Calculated properties

r2SCAN+rVV10 gives C6H12O in Pc an elastic modulus c46 of -1.2 GPa.
r2SCAN+rVV10 gives K2SbCl5 in P2_1/c an elastic modulus c11 of 36.6 GPa, an elastic modulus c12 of 9.9 GPa, an elastic modulus c13 of 14.0 GPa, an elastic modulus c22 of 26.7 GPa, an elastic modulus c23 of 11.9 GPa and an elastic modulus c33 of 34.6 GPa.
r2SCAN predicts that GaTiAu2 in Fm-3m (remark: elastically unstable) has an elastic modulus c11 of 147 GPa, an elastic modulus c12 of 151 GPa and an elastic modulus c44 of 53.4 GPa.
r2SCAN+rVV10 predicts that Bi4YS7 in Cm has an elastic modulus c44 of 10.7 GPa, an elastic modulus c55 of 17.2 GPa, an elastic modulus c66 of 14.1 GPa, an elastic modulus c15 of -1.0 GPa, an elastic modulus c25 of 5.1 GPa and an elastic modulus c35 of 1.8 GPa.
r2SCAN gives Y4RuPd3 in P4/mmm an elastic modulus c11 of 171 GPa, an elastic modulus c12 of 61.1 GPa, an elastic modulus c13 of 73.8 GPa, an elastic modulus c33 of 156 GPa, an elastic modulus c44 of 35.1 GPa and an elastic modulus c66 of 33.5 GPa.
r2SCAN predicts that NH4ZnBP2O8 in P-1 has an elastic modulus c45 of -8.6 GPa, an elastic modulus c46 of 3.1 GPa and an elastic modulus c56 of -5.9 GPa.
r2SCAN+U predicts that ε-FeO(OH) in Pmn21 has an elastic modulus c11 of 302 GPa, an elastic modulus c12 of 80.0 GPa, an elastic modulus c13 of 91.6 GPa, an elastic modulus c22 of 226 GPa, an elastic modulus c23 of 82.6 GPa and an elastic modulus c33 of 281 GPa.
r2SCAN gives Sn2Pt9Ge in P4/mmm an elastic modulus c11 of 278 GPa, an elastic modulus c12 of 198 GPa, an elastic modulus c13 of 194 GPa, an elastic modulus c33 of 285 GPa, an elastic modulus c44 of 70.6 GPa and an elastic modulus c66 of 70.2 GPa.